| formula | symmetry | system | functional | remark | result |
|---|---|---|---|---|---|
| (OH + H)/Si(100)-(2×1) (1 OH and 1 H per dimer, all OH on the same side of the row) | - | reaction Si-H* + aniline → Si-NHPh* + H2, 1.18 nm² surface unit cell | ωB97M-V//r2SCAN+rVV10 | not checked against measurements | reaction energy to the adsorbed products, relative to the separated reactants -0.49 eV; reaction energy to the fully separated products, referenced to the separated reactants -0.40 eV; reaction energy including product desorption, relative to the separated reactants, with the surface annealed -0.55 eV; energy required to desorb the gaseous product 0.09 eV |
| amorphous In-Ga-Zn oxide (In:Ga:Zn = 2:2:1) | - | O atom (bonded to 3 Ga at 1.83 to 1.89 Å), defect-free, quenched sample 2 | r2SCAN with semicore states | such values missed their lab check; a learned potential made the glass | ¹⁷O quadrupolar coupling constant C_Q 5.21 MHz |
| 2-atom Ag cluster on TiN(111) terminated by a complete O layer at the positions of the next N layer | - | lowest-energy isomer identified, without surface reaction | r2SCAN+rVV10 | this method missed its lab check; an idealized termination | energy per atom to break the cluster up completely into isolated adatoms on the surface 0.12 eV; E_detach (one atom to an isolated adatom) 0.24 eV; per-atom energy with the bulk metal as zero 1.77 eV; E_b = (E_slab + n E_atom − E_cluster/slab)/n 1.41 eV |
| SiO2 on (110) silicon | - | Si dangling bond (backed by three Si, a centre of the Pb family) near the interface, 0.9 Å into the Si from interface 1, total charge 0, reaction: Si• + NH3 → Si-NH2 + H | LC-ωPBE + transition-state theory with a kT/h prefactor | one path at one site in one model; the released atom ends up bonded, not free; an end point may not be fully relaxed; more than one step, with one saddle converged; not checked against measurements | decadic logarithm of the ZPVE-corrected rate constant of the reverse reaction in s⁻¹ at 125 °C 4.2; decadic logarithm of the ZPVE-corrected rate constant of the reverse reaction in s⁻¹ at 400 °C 8.0 |
| breithauptite (NiSb) | No. 194 | - | r2SCAN+SOC + Boltzmann transport | the same calculation in r2SCAN missed its lab check | electrical resistivity due to phonon scattering at 295 K, current along a 8.00 μΩ cm; ρ_ph along the c axis at 295 K 10.3 μΩ cm; average electrical resistivity over crystal directions at 295 K, phonon scattering only 8.65 μΩ cm |
| non-crystalline In–Ga–Zn oxide with [In]:[Ga]:[Zn] = 2:1:2 | - | In atom (bonded to 6 O; 3.75 Å from the defect) at interstitial H (charge -1; as H on metal; nearest metals Zn at 1.6 Å, In at 2.0 Å, Zn at 2.8 Å, Zn at 3.5 Å and Zn at 3.6 Å) | LAK on r2SCAN geometries | such values missed their lab check, which had only other elements; a learned potential made the glass; usually not the lowest form at this charge | ¹¹⁵In NMR quadrupolar coupling parameter C_Q 298 MHz |
| wurtzite AlN carrying Be on the cation sublattice at 4.17% site occupancy and O on the anion sublattice at 4.17% site occupancy | - | fully relaxed, single Al46Be2N46O2 SQS, single domain | DFT (r2SCAN) | the same calculation in r2SCAN+rVV10 missed its lab check | piezoelectric modulus d33 5.0 pm/V; piezoelectric modulus d31 -2.0 pm/V; piezoelectric modulus d15 -2.2 pm/V; effective piezoelectric coefficient d33,f of a clamped film along c 3.92 pm/V |
| bond scission of adsorbed CH3CC that gives CH2CC* and H* on molybdenum (110) | - | - | RPBE//rev-vdW-DF2 | not checked against measurements | Δ_rE for separately adsorbed species 0.28 eV |
| initially bare InP(110) surface at HF coverage of 2.0 nm⁻² | - | removal of one surface atom as In(g), surface unit cell of 1.47 nm² | rev-vdW-DF2//r2SCAN+rVV10 | not checked against measurements; a rebuilt layer, which a real surface needn't reach; an upper bound | E_rem, lowest value among the sites found, any ligands sourced from the surface 4.17 eV |
| amorphous InGaZnO4 | - | Ga atom (neighbours O at 1.84, 1.85 and 1.87 Å; H at 1.69 Å; nearest metal Ga at 2.97 Å; 1.69 Å from the defect) at interstitial H (charge -1; as H on metal; nearest metals Ga at 1.7 Å, Zn at 1.7 Å, Ga at 3.0 Å, In at 3.3 Å and Ga at 3.4 Å) | LAK on r2SCAN geometries | such values missed their lab check; a learned potential made the glass; the structure isn't a minimum in HSE06; usually not the lowest form at this charge | ⁷¹Ga C_Q 11.3 MHz; quadrupolar asymmetry 0.33 |
| hydroxyl-covered wurtzite-type ZnO(0001) bearing 5.6 bridge-bonded OH groups per square nanometer | - | O atom (in C2F3O2; bonded to C, and to Zn of the surface; one of 2 alike) of the adsorbed product of the step OH* + CF3COOH → O2CCF3* + H2O, adsorbed at an areal density of 0.92/nm² | r2SCAN+rVV10 | the slab has an unscreened polarization field; the product may have lower forms | d_O-C 1.24 angstrom; d(O–Zn_surf) 2.14 angstrom; height above the topmost non-hydrogen atom of the adsorbate-free surface 0.7 angstrom |
| 4H-CSi | - | Os-for-Si substitution, charge-state-specific ground-state geometry | DD-r2SCAN | not checked against measurements | algebraically smallest eigenvalue of P_ij, the elastic dipole tensor, in the -1 charge state with E_F at the valence-band edge (positive if the crystal expands) 7.1 eV; intermediate principal value of the elastic dipole tensor (positive = expansive) for charge state -1, Fermi level at the VBM 7.1 eV; largest principal elastic dipole component, q = -1, Fermi level referenced to and set at the VBM (positive sign for lattice dilation) 16.2 eV |